Computed values

Crystal & Symmetry & Case & Theory & Remark & Result \\
\hline
amorphous form of Ga$_2$O$_3$ & - & Ga atom (bonded to 4 O; 3.10 Å from the defect) at an O vacancy holding two H (charge +2; as one H on metal and a hydroxyl; the missing O was bonded to 3 Ga; nearest metals Ga at 1.8 Å, Ga at 1.8 Å, Ga at 2.6 Å, Ga at 3.1 Å and Ga at 3.5 Å) & HSE06 on r²SCAN geometries & such values missed their lab check; a learned potential made the glass & C_Q(⁷¹Ga) -13.7 MHz \\
H diffusion into the Cu(110) surface & - & 1.8 H atoms/nm², from its most stable site up to 2.15 Å deep to that 2.15 to 4.3 Å deep & rev-vdW-DF2 & - & E$_a$ (overall, without ZPE) 0.40 eV; change in the energy barrier on including zero-point energy 0.05 eV; preexponential factor A at 300 °C 7e+12 s⁻¹ \\
surface step SiHOC(CH$_3$)(CHC(CH$_3$)(O))* → SiOC(CH$_3$)(CHC(CH$_3$)(O))* + H* on the Si-terminated NiSi$_2$(111) surface & - & - & harmonic transition-state theory on rev-vdW-DF2 & this method missed its lab check on barriers & 200 °C forward rate constant, log10(k/s⁻¹) 6.8; 300 °C forward rate constant, log10(k/s⁻¹) 8.0; 400 °C forward rate constant, log10(k/s⁻¹) 8.9; log10 of the reverse rate constant in s⁻¹ at 300 °C, per site at unit coverages 9.2 \\
amorphous HfO2 with 6.7 OH per nm² & - & reaction HfCl4 → HfCl3* + Cl* at a full inhibitor layer of benzenethiol (bound by PhSH + OH* → C6H5S* + H2O; 4.2 per nm²), less one molecule per cell,, 1.19 nm² cell & optB88-vdW//r²SCAN+rVV10 & not checked against measurements; one patch of a glass that a learned potential made & reaction energy from the separated reactants to the adsorbed products -0.53 eV \\
decomposition of the AlCl adsorbate to Al and Cl adatoms on nickel (111) & - & - & r²SCAN+rVV10//rev-vdW-DF2 & the same calculation in rev-vdW-DF2 missed its lab check & activation energy (E$_a$) relative to the adsorbed reactant state 0.86 eV; E$_a$,app (from the gas-phase reactant) -2.44 eV \\
Mo in place of one Sc atom in the top plane of the Sc-terminated ScSi(010) surface & - & axes c < a < b & BEEF-vdW on rescaled rev-vdW-DF2 geometries & the same calculation in rev-vdW-DF2 missed its lab check on pure metals; reference state: run without spin, though it may be magnetic & segregation energy E$_{seg}$ with respect to the same type of site at a depth of 4.8 Å (negative if this site is favoured) 0.36 eV \\
an O vacancy near the interface of amorphous SiO2 on amorphous InGaZnO4 (model 2) & - & 0.5 Å into the amorphous InGaZnO4 from interface 2 & hybrid DFT (HSE06) & one site in one model; shallow levels aren't counted; the defect moves or rebonds away from this site; a lower structure may be missing & thermodynamically stable charge state for all Fermi levels in the gap of amorphous InGaZnO$_4$ 2 e \\
InGaZnO$_4$ (amorphous, quench rate = 270 K/ps) & - & In atom (bonded to 5 O; 3.89 Å from the defect) at an O vacancy (charge 0; the missing O was bonded to 2 In, 1 Ga and 1 Zn; nearest metals Ga at 1.6 Å, In at 1.9 Å, Zn at 2.0 Å, In at 2.3 Å and In at 3.6 Å) & DFT (r2SCAN) & not checked against measurements; a learned potential made the glass; with the core hole its sign may differ & In 1s binding energy shift in the initial-state approximation, relative to the In mean in the pristine film -0.13 eV; initial-state ΔBE(In 1s) vs. the same atom without the defect -0.07 eV \\
bond scission of adsorbed AlH$_2$F that gives AlHF* and H* on molybdenum (110) & - & - & r²SCAN+rVV10//rev-vdW-DF2 & the same calculation in rev-vdW-DF2 missed its lab check & activation energy (E$_a$) relative to the adsorbed reactant state 0.01 eV; E$_a$,app (from the gas-phase reactant) -3.37 eV \\
amorphous In-Ga oxide (In:Ga = 3:1) & - & O atom (bonded to 4 In; 2.48 Å from the defect) at an O vacancy (charge +2; the missing O was bonded to 4 In; nearest metals In at 2.0 Å, In at 2.2 Å, In at 2.3 Å, In at 3.0 Å and Ga at 3.2 Å) & DFT (r2SCAN) & such values missed their lab check; a learned potential made the glass & C_Q(¹⁷O) -2.92 MHz; electric-field-gradient (EFG) asymmetry η 0.38 \\
BaF$_2$ (111) & - & 1.48 nm² cell & HSE06-D3(BJ)//r²SCAN+rVV10 & - & vacuum-referenced valence-band maximum (VBM) of the slab -8.71 eV; E$_{LUMO}$ − E$_{vac}$ of the slab -0.74 eV \\
B substituting for Si at the (112)[1-10] symmetric tilt grain boundary in C11b WSi2 & - & one solute atom per 0.82 nm² & DFT (PBEsol) & not checked against measurements; the solute relaxes over 1 Å off that site & energy change on moving the solute from a substitutional site in bulk WSi$_2$ to the most stable segregation site -1.46 eV \\
reaction Ni(CH2CHCH2)(Cp)* → Ni(CH2CHCH2)* + (Cp)* on Ni/Si-terminated NiSi(111) precovered with 13.0 Si per nm² & - & 1.16 nm² cell & rev-vdW-DF2 & this method puts whole depositions too far uphill & reaction energy for separately adsorbed reactants and products -2.14 eV \\
diamond cubic Si & Fd-3m & Ru on Si's site, in its lowest form at each charge & DFT (r2SCAN) & - & relaxation volume ΔV$_{rel}$ of the 0 charge state -2.8 Å^3; formation energy sensitivity to equibiaxial tensile strain in the (001) plane for the defect with charge 0, ∂E$_{form}$/∂ε 21 meV/%; ∂E$_{form}$/∂ε for [110] uniaxial loading with free lateral relaxation, tensile strain positive, charge 0 10 meV/% \\
GaN & - & Ga-site Co, charge -1, 3 unpaired electrons, no free-carrier scattering, 1e20 defects/cm³, 300 K, relaxation-time approximation & PBEsol (partly with r²SCAN force constants) + T-matrix and Boltzmann transport & the same calculation in r2SCAN missed its lab check on dopants that give free carriers; the defect's scattering is probably a little low; leaves out scattering by the defect's spin or reorientation & vibrational frequency below which modes carry 50% of the phonon heat flux 2.6 THz; mean free path below which phonons carry 50% of the heat 540 nm \\
gaseous Sn(SiClF2)Cl3 & - & - & ωB97X-D3(BJ) & - & dipole moment 1.81 D \\
orthorhombic CN$_4$Si$_2$ & #41 & Si-site Al & hybrid DFT (HSE06) & a lower state may be missing; a charge may not be stable; a further charge may be stable; not checked against measurements & maximum stable charge state 1 e \\
amorphous mixed oxide of indium, gallium and zinc in the atomic proportions 5:1:3 & - & O atom (bonded to 2 In, 1 Ga and 1 Zn at 1.84 to 2.21 Å), defect-free, quenched sample 1 & LAK on r²SCAN geometries & such values missed their lab check; a learned potential made the glass & C_Q(¹⁷O) -2.34 MHz \\
tetragonal HfO$_2$ in P42/nmc with Y at 12.5% and Si at 6.25% of the cation sites and O vacancies at 3.12% of the O sites for charge neutrality & - & stress-free, one quasi-random Hf26Y4Si2O62 cell & DFT (PBEsol) & not checked against measurements; the tetragonal cell is distorted, and is tetragonal only on average; the cell is held, and may deform if free & one third of the trace of the optical dielectric tensor 4.89 \\
wurtzite Al$_{0.83}$Sc$_{0.17}$N with 8.33% La on the cation sublattice & - & stress-free, one quasi-random Al36Sc8La4N48 cell, lowest unconstrained path found for polarization reversal in 48 formula units & DFT-LDA & not checked against measurements & energy barrier for polarization reversal 59.6 meV per formula unit \\
the aqueous conversion of [Si(C2HO4)(OH)3(H2O)] (trigonal bipyramidal, singlet, ligand bound by 1 carboxyl O, protonated at carboxyl O) to [Si(C2O4)(OH)2(H2O)2] (octahedral, singlet, ligand bound by 2 carboxyl O) & - & balanced by liquid water; ligand, in any protonation state: oxalate & ωB97M-V/SMD//B3LYP-D4 with no outer waters & not checked against measurements & ΔG°(25 °C) 12.8 kJ/mol \\
amorphous CaMgSi$_2$O$_6$ network & - & reaction Si-O + H2O → Si-OH + H-O of one molecule with one Si-O bond, at one 1.91 Å bond picked for a low product, with the attacked Si bonded to 5 O, and the leaving O to 2 Si and 1 Mg at angles of 93° and 138° to the bond & rev-vdW-DF2 on r²SCAN+rVV10 geometries & the same calculation in r2SCAN+rVV10 missed its lab check on reaction energies; a learned potential made the glass; other bonds change too; the search is unsure in glasses with a metal & energy of the product minus that of the free molecule plus the empty glass -0.82 eV \\
a-Ga-Zn-O (cation ratio Ga:Zn = 5:1) & - & O atom (bonded to 2 Ga and 1 Zn; 3.93 Å from the defect) at an O vacancy (charge +2; the missing O was bonded to 3 Ga and 1 Zn; nearest metals Ga at 2.1 Å, Ga at 2.3 Å, Ga at 2.8 Å, Zn at 2.9 Å and Ga at 3.1 Å) & DFT (r2SCAN) & not checked against measurements; a learned potential made the glass; includes a lasting rearrangement of the glass; without the cell's charged background, about 0.2 eV higher per unit of positive charge; with the core hole its sign may differ & O 1s binding energy shift in the initial-state approximation, relative to the O mean in the pristine film -0.11 eV; initial-state ΔBE(O 1s) vs. the same atom without the defect 0.11 eV \\
hexagonal Pd$_2$Si & #189 & stoichiometric crystal & RPBE + transition-state theory with r²SCAN vibrations & the same calculation in r2SCAN missed its lab check on diffusion in compounds; a lower path may exist; may depend on the cell's size; the crystal distorts easily, so it may depend on the cell & local Arrhenius slope −k$_B$ ∂ln D/∂(1/T) at 300 °C for net-transport, non-tracer D of whole formula units within the basal plane 2.76 eV \\